DFT results

ωB97M-V//r2SCAN+rVV10 predicts that the reaction O-H* + Ru(EtCp)2 → O-Ru(EtCp)* + EtCpH (Ru(EtCp)2 = bis(ethylcyclopentadienyl)ruthenium) at a full inhibitor layer of butanal (bound by butanal + H* → C4H9O*; 3.0 per nm²), less one molecule per cell, on hydroxylated monoclinic ZrO2(-111), with 4.5 bridging OH per nm² (1.33 nm² cell) (remark: not checked against measurements; the separated products may be too high) has a reaction energy (from the separated reactants to the separated products) of 1.71 eV.

a collision-limit estimate on r2SCAN-D4//PBE0-D3(BJ) gives the gas-phase reaction FeF3 → FeF2 + F (remark: not checked against measurements) a log10 of an upper bound on the high-pressure rate constant in s⁻¹ (200 °C) of -25.9, a log10 of an upper bound on the high-pressure rate constant in s⁻¹ (300 °C) of -18.6 and a log10 of an upper bound on the high-pressure rate constant in s⁻¹ (400 °C) of -13.4.

r2SCAN + T-matrix and Boltzmann transport gives Al on C's site in 4H-SiC (P63mc) (4H polytype, hexagonal (h) C site, charge +1, 2 unpaired electrons, no free-carrier scattering, 1e20 defects/cm³) (remark: this method missed its lab check on dopants that give free carriers; the defect's scattering is probably a little low; leaves out scattering by the defect's spin or reorientation) a lattice thermal conductivity at 300 K (perpendicular to c) of 163 W/(m K) and a lattice thermal conductivity at 300 K (along c) of 151 W/(m K).

a mean-field microkinetic model on rev-vdW-DF2 (worse than guessing on published processes) predicts that thermal ALD of NiSi on Ni/Si-terminated NiSi(111) from Ni(dmap)2, then SiHCl3, then H2 (doses: 10 Pa for 2 s then 100 Pa for 10 s then 100 Pa for 10 s, with 5 s purges, dmap: 1-dimethylamino-2-propoxide) (remark: this model missed its lab check; the precursor already loosens a ligand as it lands; the model has no sink for the precursor's carbon, so any that stays limits growth; saturation is unsure, as dense layers rebuild the surface; self-limited growth, off the film's composition, with solid SiO2 favoured; not yet steady) has a net Ni growth per cycle (300 °C) of 0.45 atoms/nm² and a net Si growth per cycle (300 °C) of 0.00 atoms/nm².

rev-vdW-DF2 predicts that the cyclo[C(CH2CH3)CH2CH2CH2CHCH] surface species on ruthenium (0001) has a shortest bond from adsorbate C to surface Ru of 2.16 Å, a shortest bond from adsorbate H to surface Ru of 2.00 Å and a longest C-C bond length within the adsorbate of 1.53 Å.

r²SCAN gives a Ga atom (neighbours O at 1.80, 1.81 and 1.87 Å; nearest metal Ga at 2.67 Å; 1.4 Å from the defect) at an O vacancy (charge +1; the missing O was bonded to 2 Ga and 1 Zn; nearest metals Ga at 1.4 Å, Ga at 1.7 Å, Zn at 2.6 Å, Zn at 3.1 Å and Zn at 3.2 Å) in non-crystalline Ga-Zn oxide of metal composition Ga:Zn = 1:5 (remark: a learned potential made the glass; the structure isn't a minimum in HSE06; this form is never the stable one in HSE06) a net s spin on the atom (in its PAW sphere) of 0.034 electrons, a net p spin on the atom (in its PAW sphere) of 0.079 electrons and a net d spin on the atom (in its PAW sphere) of 0.017 electrons.

rev-vdW-DF2//r2SCAN+rVV10 predicts that the reaction O-H* + Hf(NMe2)4 → O-Hf(NMe2)3* + HNMe2 (Hf(NMe2)4 = tetrakis(dimethylamido)hafnium) at a full inhibitor layer of butanethiol (bound by BuSH + OH* → C4H9S* + H2O; 2.7 per nm²) on amorphous TiO2 with 4.1 OH per nm² (1.46 nm² cell) (remark: not checked against measurements; a surface atom is drawn up, over an unknown barrier; one patch of a glass that a learned potential made) has a reaction energy (from the separated reactants to the adsorbed products) of -1.69 eV and a reaction energy (from the separated reactants to the separated products) of -0.91 eV.

r2SCAN+rVV10 predicts that the reaction hexyne → C6H10(CH3)* (in which the surface's Si-C bond parts, with what it took from the surface in brackets; hexyne = 3-hexyne) on methylated a-SiO2 (SiOCH model) with 2.8 Si-CH3 and 1.4 OH per nm² (slab cell with a surface area of 1.45 nm²) (remark: not checked against measurements; one patch of a glass that a learned potential made; the slab may have a lower form) has a reaction energy (from the separated reactants to the adsorbed products) of -0.53 eV.

DLPNO-CCSD(T)/CBS//B3LYP-D4 plus ωB97M-V/SMD solvation predicts that the aqueous cleavage of the Si-N bond of Si(NHSiH3)3-NH2 (a cluster model of silicon nitride) by HF2⁻ (3 further explicit waters, etchant at 1 mol/L, associative path) (remark: this method missed its lab check; the change with temperature is unreliable; ωB97M-V's Si-N barriers are far below those from measured etch rates) has a log10 of the Eyring rate per bond in s⁻¹ (80 °C, 1 mol/L of etchant) of 4.8.

r2SCAN+rVV10 predicts that C2H6 on clean Cu(111) (non-dissociative adsorption, θ = 1.14 nm⁻²) has a shortest nonbonded distance from adsorbate H to surface Cu of 2.39 Å, a largest change in C-H bond length on adsorption of 0.009 Å and a largest change in C-C bond length on adsorption of -0.003 Å.

RPBE + a Boltzmann size-effect model predicts that V3B2 (P4/mbm, no. 127) (Fuchs–Sondheimer p = 0, no grain-boundary scattering, averaged over orientations) (remark: not checked against measurements; its bulk resistivity comes from a calculation that missed its lab check) has a thin-film resistivity at 295 K (5 nm thick) of 24.9 μΩ cm, a thin-film resistivity at 295 K (10 nm thick) of 18.1 μΩ cm, a thin-film resistivity at 295 K (20 nm thick) of 14.5 μΩ cm and a thin-film resistivity at 295 K (50 nm thick) of 12.2 μΩ cm.

LDA predicts that polar orthorhombic (Pca21) ZrO2 with Ba on 3.12% of the cation sites and compensating vacancies on 1.56% of the O sites ((001) film at -2% biaxial strain, one quasi-random Zr31BaO63 cell, single domain, axis 1 the long one and 3 along the polarization as counted from fluorite) (remark: not checked against measurements; functionals disagree widely) has a piezoelectric constant e33 of -1.35 C/m².

optB88-vdW//rev-vdW-DF2 gives the surface reaction Ti(CH3)Cl2* + AlH3Cl* → TiH(CH3)Cl2* + AlH2Cl* on the Al-terminated γ-TiAl(110) surface (remark: this method puts whole depositions too far uphill; a bond is so stretched that an adsorbate may be little more than its pieces) a reaction energy (each species adsorbed separately) of -0.28 eV.

HSE gives a near-interfacial (V_O + H) defect in the a-Al2O3/bixbyite In2O3(001) heterostructure (5.2 Å from interface 1 on the amorphous Al2O3 side) (remark: one site in one model; a metastable level; the passivant doesn't stay bonded at the defect; includes a wider rearrangement of the stack; this method missed its lab check) a transition level above valence band of bixbyite In2O3 (+2/+1) of 1.22 eV.

r2SCAN+rVV10 gives a TiO2/HfO2 superlattice (rutile phase, (101) stacking) (cation planes per layer: 1/1, stress: zero, SG Pc) (remark: not checked against measurements) a mean bond length of Ti of 1.951 Å, a shortest bond of Ti of 1.877 Å, an effective coordination number of Ti of 5.5, a largest displacement of Ti from its ideal site of 0.14 Å, a mean bond length of Hf of 2.073 Å and a shortest bond of Hf of 2.061 Å.

r2SCAN with semicore states predicts that an O atom (bonded to 3 In and 1 Zn at 2.01 to 2.50 Å) in non-crystalline In-Zn oxide of metal composition In:Zn = 2:1 (defect-free quenched configuration #1) (remark: such values missed their lab check; a learned potential made the glass) has a quadrupole coupling C_Q of ¹⁷O of 2.70 MHz.

HSE gives O-deficient orthorhombic Pca2_1 ZrO2 with uncompensated vacancies on 4.69% of the O sites (no applied stress or strain, modeled with a Zr32O61 cell) (remark: not checked against measurements) a computed band gap (counting any defect levels) of 2.14 eV.

LDA gives polar orthorhombic (Pca21) Hf0.5Zr0.5O2 with Si on 9.38% of the cation sites (stress-free, one quasi-random Zr15Hf14Si3O64 cell) (remark: not checked against measurements; uncertain, as one strain is very soft) a Hill bulk modulus of 213 GPa and a Hill shear modulus of 95 GPa.

r2SCAN on r2SCAN+rVV10 geometries predicts that one H2O molecule in a-C:H with 36 at.% H (modeled as C96H54) (most stable location in one simulation box, center-to-nearest-atom distance in undisturbed glass: 2.15 Å, shortest contact: H···C 2.06 Å) (remark: not checked against measurements; the glass is a bond-switching model; for the intact gas, which may also react with the glass) has a solution energy (from the free gas, negative if bound) of -0.21 eV.

HSE06 on r2SCAN+rVV10 geometries predicts that P21/c ZrO2 with 18.8% of the cations replaced by Sb, charge-balanced by O vacancies at 4.69% site concentration (zero stress, one Zr26Sb6O61 special quasirandom structure (SQS)) (remark: not checked against measurements) has an energy relative to the polar Pca21 phase of -21.5 meV per formula unit.

HSE06 on r2SCAN geometries gives a metal with a share of the trapped electrons at an O vacancy (charge 0) in non-crystalline In-Zn oxide of metal composition In:Zn = 1:5 (remark: such values missed their lab check; a learned potential made the glass; some sites may ionize in a larger cell) a size of the quadrupole coupling C_Q of ⁶⁷Zn (mean over 9 sites where that is Zn) of 17.9 MHz, a size of the quadrupole coupling C_Q of ⁶⁷Zn (lowest of 9 sites where that is Zn) of 9.6 MHz, a size of the quadrupole coupling C_Q of ⁶⁷Zn (highest of 9 sites where that is Zn) of 42.4 MHz and a scatter (1σ) of the size of the quadrupole coupling C_Q of ⁶⁷Zn (over 9 sites where that is Zn) of 9.7 MHz.

HISS + one-dimensional multiphonon theory with HSE06 coupling gives B on Si's site next to Zn on Si's site in diamond cubic Si (Fd-3m) (net spin 0 μB at charge -1 and 1 μB at charge -2) (remark: the pair isn't bound at some charges; such values missed their lab check badly, and real capture can be far faster) a direct multiphonon capture cross-section at 300 K (electron capture at charge -1) of 2.5e-16 cm².

PBE0-D3(BJ)//ωB97X-D3(BJ) gives the gas-phase dissociative electron attachment e⁻ + SiF2(OiPr) → SiF2 + OiPr⁻ (remark: not checked against measurements) a thermochemical threshold energy at 0 K of 1.30 eV.

HSEsol gives Zn on the Ga site neighboring Zn on the Ga site in InGaZnO4 (P2/m, no. 10) (cation-ordered phase, lowest-total-energy configuration at each defect charge) (remark: the supercell may bias an open shell's anisotropy; not checked against measurements) a lowest principal value of the elastic dipole (positive if it expands the crystal) (charge -1, Fermi level at the valence band top) of 2.8 eV, a middle principal value of the elastic dipole (positive if it expands the crystal) (charge -1, Fermi level at the valence band top) of 5.5 eV and a highest principal value of the elastic dipole (positive if it expands the crystal) (charge -1, Fermi level at the valence band top) of 9.8 eV.